{"formula": "gaseous Ti(NEt2)4", "case": "name: tetrakis(diethylamido)titanium", "xc": "binary-encounter-Bethe (BEB) theory on Hartree-Fock orbitals with an ωB97M-V threshold", "remark": "not checked against measurements", "total electron-impact ionization cross section at 50 eV [Å²]": 51.8, "total electron-impact ionization cross section at 70 eV [Å²]": 55.4, "total electron-impact ionization cross section at 100 eV [Å²]": 54.2, "total electron-impact ionization cross section at 200 eV [Å²]": 43.2, "total electron-impact ionization cross section at 500 eV [Å²]": 25.4, "total electron-impact ionization cross section at 1000 eV [Å²]": 15.4}
{"formula": "gaseous AlCl2(PH3)", "case": "name: dichloro(phosphine)aluminium", "xc": "binary-encounter-Bethe (BEB) theory on G0W0 levels//ωB97X-D3(BJ)", "remark": "not checked against measurements", "total electron-impact ionization cross section at 50 eV [Å²]": 15.2, "total electron-impact ionization cross section at 70 eV [Å²]": 15.3, "total electron-impact ionization cross section at 100 eV [Å²]": 14.3, "total electron-impact ionization cross section at 200 eV [Å²]": 10.6, "total electron-impact ionization cross section at 500 eV [Å²]": 5.89, "total electron-impact ionization cross section at 1000 eV [Å²]": 3.49}
{"formula": "gaseous MoCl(NCMe)2", "case": "name: bis(acetonitrile)chloromolybdenum", "xc": "binary-encounter-Bethe (BEB) theory on Hartree-Fock orbitals with an ωB97M-V threshold", "remark": "not checked against measurements", "total electron-impact ionization cross section at 50 eV [Å²]": 18.0, "total electron-impact ionization cross section at 70 eV [Å²]": 19.3, "total electron-impact ionization cross section at 100 eV [Å²]": 19.0}
{"formula": "gaseous Zn(MeCp)2", "case": "name: bis(methylcyclopentadienyl)zinc", "xc": "binary-encounter-Bethe (BEB) theory on G0W0 levels//ωB97X-D3(BJ)", "remark": "not checked against measurements", "total electron-impact ionization cross section at 50 eV [Å²]": 30.8, "total electron-impact ionization cross section at 70 eV [Å²]": 32.6, "total electron-impact ionization cross section at 100 eV [Å²]": 31.8, "total electron-impact ionization cross section at 200 eV [Å²]": 25.7, "total electron-impact ionization cross section at 500 eV [Å²]": 15.5, "total electron-impact ionization cross section at 1000 eV [Å²]": 9.55}
{"formula": "gaseous GaMe(SMe)", "case": "name: (methanethiolato)(methyl)gallium", "xc": "binary-encounter-Bethe (BEB) theory on G0W0 levels//ωB97X-D3(BJ)", "remark": "not checked against measurements", "total electron-impact ionization cross section at 50 eV [Å²]": 13.8, "total electron-impact ionization cross section at 70 eV [Å²]": 14.1, "total electron-impact ionization cross section at 100 eV [Å²]": 13.4, "total electron-impact ionization cross section at 200 eV [Å²]": 10.5, "total electron-impact ionization cross section at 500 eV [Å²]": 6.24, "total electron-impact ionization cross section at 1000 eV [Å²]": 3.85}
{"formula": "gaseous TiF2(NH3)", "case": "name: amminedifluorotitanium", "xc": "binary-encounter-Bethe (BEB) theory on G0W0 levels//ωB97X-D3(BJ)", "remark": "not checked against measurements", "total electron-impact ionization cross section at 50 eV [Å²]": 8.70, "total electron-impact ionization cross section at 70 eV [Å²]": 9.68, "total electron-impact ionization cross section at 100 eV [Å²]": 9.94, "total electron-impact ionization cross section at 200 eV [Å²]": 8.62, "total electron-impact ionization cross section at 500 eV [Å²]": 5.47, "total electron-impact ionization cross section at 1000 eV [Å²]": 3.42}
{"formula": "gaseous CrMe", "case": "name: methylchromium", "xc": "binary-encounter-Bethe (BEB) theory on G0W0 levels//ωB97X-D3(BJ)", "remark": "not checked against measurements", "total electron-impact ionization cross section at 50 eV [Å²]": 8.50, "total electron-impact ionization cross section at 70 eV [Å²]": 8.82, "total electron-impact ionization cross section at 100 eV [Å²]": 8.58, "total electron-impact ionization cross section at 200 eV [Å²]": 6.98, "total electron-impact ionization cross section at 500 eV [Å²]": 4.26, "total electron-impact ionization cross section at 1000 eV [Å²]": 2.63}
{"formula": "gaseous FeI(CO)2", "case": "name: dicarbonyliodoiron", "xc": "binary-encounter-Bethe (BEB) theory on G0W0 levels//ωB97X-D3(BJ)", "remark": "not checked against measurements", "total electron-impact ionization cross section at 50 eV [Å²]": 14.3, "total electron-impact ionization cross section at 70 eV [Å²]": 15.1, "total electron-impact ionization cross section at 100 eV [Å²]": 14.9, "total electron-impact ionization cross section at 200 eV [Å²]": 12.3, "total electron-impact ionization cross section at 500 eV [Å²]": 7.63, "total electron-impact ionization cross section at 1000 eV [Å²]": 4.75}
{"formula": "gaseous Pd(allyl)2", "case": "name: bis(allyl)palladium", "xc": "binary-encounter-Bethe (BEB) theory on G0W0 levels//ωB97X-D3(BJ)", "remark": "not checked against measurements", "total electron-impact ionization cross section at 50 eV [Å²]": 22.9, "total electron-impact ionization cross section at 70 eV [Å²]": 23.9, "total electron-impact ionization cross section at 100 eV [Å²]": 23.2, "total electron-impact ionization cross section at 200 eV [Å²]": 18.4, "total electron-impact ionization cross section at 500 eV [Å²]": 10.9, "total electron-impact ionization cross section at 1000 eV [Å²]": 6.60}
{"formula": "gaseous Mo(CO)5(thf)", "case": "name: pentacarbonyl(tetrahydrofuran)molybdenum", "xc": "binary-encounter-Bethe (BEB) theory on Hartree-Fock orbitals with an ωB97M-V threshold", "remark": "not checked against measurements", "total electron-impact ionization cross section at 50 eV [Å²]": 25.8, "total electron-impact ionization cross section at 70 eV [Å²]": 28.5, "total electron-impact ionization cross section at 100 eV [Å²]": 28.8, "total electron-impact ionization cross section at 200 eV [Å²]": 24.1, "total electron-impact ionization cross section at 500 eV [Å²]": 14.8, "total electron-impact ionization cross section at 1000 eV [Å²]": 9.12}
{"formula": "gaseous TeMe(OSiMe3)", "case": "name: methyl(trimethylsiloxo)tellurium", "xc": "binary-encounter-Bethe (BEB) theory on G0W0 levels//ωB97X-D3(BJ)", "remark": "not checked against measurements", "total electron-impact ionization cross section at 50 eV [Å²]": 22.6, "total electron-impact ionization cross section at 70 eV [Å²]": 23.4, "total electron-impact ionization cross section at 100 eV [Å²]": 22.3, "total electron-impact ionization cross section at 200 eV [Å²]": 17.2, "total electron-impact ionization cross section at 500 eV [Å²]": 9.84, "total electron-impact ionization cross section at 1000 eV [Å²]": 5.91}
{"formula": "gaseous Zn(NMe2)", "case": "name: (dimethylamido)zinc", "xc": "binary-encounter-Bethe (BEB) theory on G0W0 levels//ωB97X-D3(BJ)", "remark": "not checked against measurements", "total electron-impact ionization cross section at 50 eV [Å²]": 11.3, "total electron-impact ionization cross section at 70 eV [Å²]": 12.0, "total electron-impact ionization cross section at 100 eV [Å²]": 11.8, "total electron-impact ionization cross section at 200 eV [Å²]": 9.80, "total electron-impact ionization cross section at 500 eV [Å²]": 6.15, "total electron-impact ionization cross section at 1000 eV [Å²]": 3.88}
{"formula": "gaseous InCl2(NMe3)", "case": "name: dichloro(trimethylamine)indium", "xc": "binary-encounter-Bethe (BEB) theory on G0W0 levels//ωB97X-D3(BJ)", "remark": "not checked against measurements", "total electron-impact ionization cross section at 50 eV [Å²]": 21.5, "total electron-impact ionization cross section at 70 eV [Å²]": 22.6, "total electron-impact ionization cross section at 100 eV [Å²]": 21.9, "total electron-impact ionization cross section at 200 eV [Å²]": 17.4, "total electron-impact ionization cross section at 500 eV [Å²]": 10.3, "total electron-impact ionization cross section at 1000 eV [Å²]": 6.26}
{"formula": "gaseous Ti(OEt)2", "case": "name: diethoxotitanium", "xc": "binary-encounter-Bethe (BEB) theory on G0W0 levels//ωB97X-D3(BJ)", "remark": "not checked against measurements", "total electron-impact ionization cross section at 50 eV [Å²]": 18.8, "total electron-impact ionization cross section at 70 eV [Å²]": 20.1, "total electron-impact ionization cross section at 100 eV [Å²]": 19.8, "total electron-impact ionization cross section at 200 eV [Å²]": 16.0, "total electron-impact ionization cross section at 500 eV [Å²]": 9.59, "total electron-impact ionization cross section at 1000 eV [Å²]": 5.86}
{"formula": "gaseous IrCp(CO)(PF3)", "case": "name: carbonyl(cyclopentadienyl)(trifluorophosphine)iridium", "xc": "binary-encounter-Bethe (BEB) theory on G0W0 levels//ωB97X-D3(BJ)", "remark": "not checked against measurements", "total electron-impact ionization cross section at 50 eV [Å²]": 24.9, "total electron-impact ionization cross section at 70 eV [Å²]": 26.9, "total electron-impact ionization cross section at 100 eV [Å²]": 26.8, "total electron-impact ionization cross section at 200 eV [Å²]": 22.2, "total electron-impact ionization cross section at 500 eV [Å²]": 13.5, "total electron-impact ionization cross section at 1000 eV [Å²]": 8.35}
{"formula": "gaseous RuMe3", "case": "name: trimethylruthenium", "xc": "binary-encounter-Bethe (BEB) theory on G0W0 levels//ωB97X-D3(BJ)", "remark": "not checked against measurements", "total electron-impact ionization cross section at 50 eV [Å²]": 17.4, "total electron-impact ionization cross section at 70 eV [Å²]": 18.0, "total electron-impact ionization cross section at 100 eV [Å²]": 17.3, "total electron-impact ionization cross section at 200 eV [Å²]": 13.6, "total electron-impact ionization cross section at 500 eV [Å²]": 7.94, "total electron-impact ionization cross section at 1000 eV [Å²]": 4.80}
{"formula": "gaseous Ge(MeCp)2", "case": "name: bis(methylcyclopentadienyl)germanium", "xc": "binary-encounter-Bethe (BEB) theory on Hartree-Fock orbitals with an ωB97M-V threshold", "remark": "not checked against measurements", "total electron-impact ionization cross section at 50 eV [Å²]": 29.7, "total electron-impact ionization cross section at 70 eV [Å²]": 31.0, "total electron-impact ionization cross section at 100 eV [Å²]": 29.8, "total electron-impact ionization cross section at 200 eV [Å²]": 23.2, "total electron-impact ionization cross section at 500 eV [Å²]": 13.4, "total electron-impact ionization cross section at 1000 eV [Å²]": 8.09}
{"formula": "gaseous Rh(MeCp)2", "case": "name: bis(methylcyclopentadienyl)rhodium", "xc": "binary-encounter-Bethe (BEB) theory on G0W0 levels//ωB97X-D3(BJ)", "remark": "not checked against measurements", "total electron-impact ionization cross section at 50 eV [Å²]": 37.5, "total electron-impact ionization cross section at 70 eV [Å²]": 39.1, "total electron-impact ionization cross section at 100 eV [Å²]": 37.7, "total electron-impact ionization cross section at 200 eV [Å²]": 29.7, "total electron-impact ionization cross section at 500 eV [Å²]": 17.3, "total electron-impact ionization cross section at 1000 eV [Å²]": 10.5}
{"formula": "gaseous CoMe(CO)3", "case": "name: tricarbonyl(methyl)cobalt", "xc": "binary-encounter-Bethe (BEB) theory on G0W0 levels//ωB97X-D3(BJ)", "remark": "not checked against measurements; a ground state's spin is unsure", "total electron-impact ionization cross section at 50 eV [Å²]": 14.5, "total electron-impact ionization cross section at 70 eV [Å²]": 16.1, "total electron-impact ionization cross section at 100 eV [Å²]": 16.5, "total electron-impact ionization cross section at 200 eV [Å²]": 14.4, "total electron-impact ionization cross section at 500 eV [Å²]": 9.25, "total electron-impact ionization cross section at 1000 eV [Å²]": 5.85}
{"formula": "gaseous BiMe2", "case": "name: dimethylbismuth", "xc": "binary-encounter-Bethe (BEB) theory on G0W0 levels//ωB97X-D3(BJ)", "remark": "not checked against measurements", "total electron-impact ionization cross section at 50 eV [Å²]": 12.1, "total electron-impact ionization cross section at 70 eV [Å²]": 12.1, "total electron-impact ionization cross section at 100 eV [Å²]": 11.2, "total electron-impact ionization cross section at 200 eV [Å²]": 8.34, "total electron-impact ionization cross section at 500 eV [Å²]": 4.66, "total electron-impact ionization cross section at 1000 eV [Å²]": 2.77}
{"formula": "gaseous Sn(OMe)", "case": "name: methoxotin", "xc": "binary-encounter-Bethe (BEB) theory on G0W0 levels//ωB97X-D3(BJ)", "remark": "not checked against measurements", "total electron-impact ionization cross section at 50 eV [Å²]": 9.44, "total electron-impact ionization cross section at 70 eV [Å²]": 9.60, "total electron-impact ionization cross section at 100 eV [Å²]": 9.09, "total electron-impact ionization cross section at 200 eV [Å²]": 6.98, "total electron-impact ionization cross section at 500 eV [Å²]": 4.01, "total electron-impact ionization cross section at 1000 eV [Å²]": 2.41}
{"formula": "gaseous V(NH2)3", "case": "name: triamidovanadium", "xc": "binary-encounter-Bethe (BEB) theory on G0W0 levels//ωB97X-D3(BJ)", "remark": "not checked against measurements", "total electron-impact ionization cross section at 50 eV [Å²]": 12.7, "total electron-impact ionization cross section at 70 eV [Å²]": 13.5, "total electron-impact ionization cross section at 100 eV [Å²]": 13.3, "total electron-impact ionization cross section at 200 eV [Å²]": 10.8, "total electron-impact ionization cross section at 500 eV [Å²]": 6.51, "total electron-impact ionization cross section at 1000 eV [Å²]": 3.99}
{"formula": "gaseous Fe(OH)(Me-amd)", "case": "name: (N,N'-dimethylacetamidinato)(hydroxo)iron", "xc": "binary-encounter-Bethe (BEB) theory on G0W0 levels//ωB97X-D3(BJ)", "remark": "not checked against measurements", "total electron-impact ionization cross section at 50 eV [Å²]": 19.7, "total electron-impact ionization cross section at 70 eV [Å²]": 21.3, "total electron-impact ionization cross section at 100 eV [Å²]": 21.2, "total electron-impact ionization cross section at 200 eV [Å²]": 17.7, "total electron-impact ionization cross section at 500 eV [Å²]": 10.9, "total electron-impact ionization cross section at 1000 eV [Å²]": 6.72}
{"formula": "gaseous TaCl2(OH)", "case": "name: dichloro(hydroxo)tantalum", "xc": "binary-encounter-Bethe (BEB) theory on G0W0 levels//ωB97X-D3(BJ)", "remark": "not checked against measurements; a ground state's spin is unsure; spin-contaminated", "total electron-impact ionization cross section at 50 eV [Å²]": 13.8, "total electron-impact ionization cross section at 70 eV [Å²]": 14.3, "total electron-impact ionization cross section at 100 eV [Å²]": 13.7, "total electron-impact ionization cross section at 200 eV [Å²]": 10.7, "total electron-impact ionization cross section at 500 eV [Å²]": 6.23, "total electron-impact ionization cross section at 1000 eV [Å²]": 3.76}